- HfPt2Se5Te (P3m1): vdW-DF3-opt2 V/N 23.1 Å³/atom
- Ti₄HfRu (P4/mmm): DFT-LDA V/N 16.0 Å³/atom